Simulation summary

compound  system  functional  remark  result
hydroxylated α-Al₂O₃(0001) surface with 15.3 bridging OH groups per nm²  C atom (in a molecule with no bond to the surface; bonded to 2 H and 2 C; one of 2 alike) of intact adsorbed tricarbonyl(1,3-cyclohexadiene)ruthenium, surface coverage 0.73 nm⁻²  r2SCAN+rVV10  -  shortest C–H bond length 1.09 Å; length of the longest carbon–hydrogen bond 1.10 Å; C-C bond length (min) 1.51 Å; C-C bond length (max) 1.54 Å; height relative to the topmost heavy atom of the surface before adsorption 5.4 Å
bare Cu(100)  C atom (in C2H5; bonded to 2 H and C, and to 2 Cu of the surface) of the adsorbed product of the step ZnEt2 → ZnEt* + Et*, coverage 0.99 per nm²  r2SCAN+rVV10  the product may have lower forms  shortest C–H bond length 1.10 Å; length of the longest carbon–hydrogen bond 1.11 Å; C–C bond length 1.52 Å; minimum C–Cu bond distance to the substrate 2.11 Å; largest C(adsorbate)–Cu(surface) bond distance 2.14 Å; height relative to the topmost heavy atom of the surface before adsorption 1.8 Å
amorphous HfO₂ with 6.7 OH groups/nm²  C atom (in C12H29N3Ta; bonded to 2 H, N and C; one of 4 alike) of the adsorbed product of the step O-H* + Ta(NtBu)(NEt2)3 → O-Ta(NtBu)(NEt2)2* + HNEt2, surface coverage 0.84 nm⁻²  r2SCAN+rVV10  one small patch, and a learned potential made the glass; the product may have lower forms  shortest C–H bond length 1.10 Å; length of the longest carbon–hydrogen bond 1.11 Å; d(C–N) 1.45 Å; C–C bond length 1.51 Å; height relative to the topmost heavy atom of the surface before adsorption 1.7 Å